First-principles data

compound  system  functional  remark  result
ligand-exchange equilibrium [Cu(H2O)6]²⁺ + C6H18N4 ⇌ [Cu(C6H18N4)(H2O)]²⁺ + 5 H2O in water  ligand, in any protonation state: triethylenetetramine  ωB97M-V/SMD//B3LYP-D4 with 12 explicit outer waters  this method missed its lab check; the method's mean absolute error on like measurements is 2.5 log units  log10 of the binding constant at 25 °C 26.3; standard Gibbs energy of reaction at 25 °C -150.0 kJ/mol
the aqueous equilibrium [Cu(C5H7O2)(H2O)] + C5H7O2⁻ ⇌ [Cu(C5H7O2)2]⁻ + H2O  ligand, in any protonation state: acetylacetonate  PBE0-D3(BJ)/SMD//B3LYP-D4 with 12 explicit outer waters  the same calculation in ωB97M-V/SMD missed its lab check; the method's mean absolute error on like measurements is 3.3 log units  log10 of the binding constant at 25 °C 3.2
Fe(CN)2(H2O)4+ + CN- = Fe(CN)3(H2O)3 + H2O (aqueous)  ligand, in any protonation state: cyanide  ωB97M-V/SMD//B3LYP-D4 with 12 explicit outer waters  this method missed its lab check; the method's mean absolute error on like measurements is 2.5 log units  log10 of the binding constant at 25 °C 10.1
the aqueous equilibrium [Rh(H2O)6]³⁺ + SO4²⁻ ⇌ [Rh(SO4)(H2O)5]⁺ + H2O  ligand, in any protonation state: sulfate  DLPNO-CCSD(T)/CBS//B3LYP-D4 plus ωB97M-V/SMD solvation with no outer waters  the same calculation in ωB97M-V/SMD missed its lab check; the method's mean absolute error on like measurements is 9.5 log units  log10 of the binding constant at 25 °C 23.2
aqueous reaction [Sc(H2O)7]3+ + C10H12N2O84- ⇄ [Sc(C10H12N2O8)(H2O)]- + 6 H2O  ligand, in any protonation state: ethylenediaminetetraacetate  ωB97M-V/C-PCM//B3LYP-D4 with no outer waters  the same calculation in ωB97M-V/SMD missed its lab check  log10 of the binding constant at 25 °C 85.5
[Ce(H2PO4)(H2O)8]³⁺(aq) + H2PO4⁻(aq) ⇌ [Ce(H2PO4)2(H2O)7]²⁺(aq) + H2O  ligand, in any protonation state: phosphate  r2SCAN-D4/SMD//B3LYP-D4 with 12 explicit outer waters  the same calculation in ωB97M-V/SMD missed its lab check; the method's mean absolute error on like measurements is 2.9 log units  log10 of the binding constant at 25 °C 6.9
aqueous 1:1 reaction of [Ti(H2O)6]³⁺ with the HPO4²⁻ anion yielding [Ti(H2PO4)(OH)(H2O)4]⁺ plus H2O  ligand, in any protonation state: phosphate  PBE0-D3(BJ)/SMD//B3LYP-D4 with no outer waters  the same calculation in ωB97M-V/SMD missed its lab check; the method's mean absolute error on like measurements is 10.0 log units  log10 of the binding constant at 25 °C 26.4
anation of aqueous [Mg(H2O)6]²⁺ by Br⁻ yielding [MgBr(H2O)5]⁺ + H2O  -  LC-ωPBE-D3(BJ)/SMD//B3LYP-D4 with no outer waters  the same calculation in ωB97M-V/SMD missed its lab check; the method's mean absolute error on like measurements is 10.4 log units  log10 of the binding constant at 25 °C 3.3